Calculated properties

We ran r2SCAN on Tl3In3Ga2C6 [Pm] and found that its volume is 17.1 Å³/atom.

When CrFe2Al [P4/mmm] is calculated with PBEsol, the density of states within about 0.4 eV of the Fermi level is 1.182 states/eV per atom and the largest spin moment on one atom is 0.000 μB.

We ran LDA on the TiSnS4(110) surface [Imma] (7.5 Å slab) and found that its surface energy is 0.48 J/m2.

We ran SCAN+rVV10 on zircon-type GdVO4 and found that its largest spin moment on one atom is 6.826 μB.

We ran r²SCAN+D3(BJ) on MgCu3O4 [Pm-3m] (remark: doubtful: it includes the strain energy of another functional's geometry) and found that its energy of mixing from MgO and CuO in the Fm-3m structure is -20.76 meV/atom.

When the CsBF4(001) surface [Pnma] (11.5 Å slab) is calculated with PET-MAD-S 1.6+D3(BJ) (machine-learned potential), the surface energy is 0.19 J/m2.

When the Fe2B(100) surface [I4/mcm] (10.0 Å slab) is calculated with PBEsol, the mean distance to the nearest neighbour is 2.090 Å, the distance between the film's outermost nuclei is 8.959 Å and the shortest distance between two atoms is 2.078 Å.

We ran MACE-MPA-0 (machine-learned potential) on Co3PdFe [Cmcm] and found that its elastic Debye temperature is 359.4 K.

We ran optB86b-vdW on Sn2Pb19S15Se6 [Cm] (two widely spaced dopants) (remark: doubtful: it includes the strain energy of another functional's geometry) and found that its interaction energy of the pair (negative for attraction) is -0.008 eV.

When the (010) surface of Ti3C2O [C2/m] (4.5 Å film) is calculated with HISS, the density of states within about 0.2 eV of the Fermi level is 0.215 states/eV per atom.

When a Pd-for-Ru substitution in Ba2RuIrGa6 [Fm-3m] (1 out of 4) is calculated with r2SCAN (remark: doubtful), the substitution energy is -0.39 eV.

We ran r2SCAN on a neutral Hg monovacancy (site 2 of 6) in Hg6SSe5 [Cm] (relative to the pure elements, supercell of 24 atoms) (remark: doubtful: it includes the strain energy of another functional's geometry) and found that its formation energy is 1.80 eV.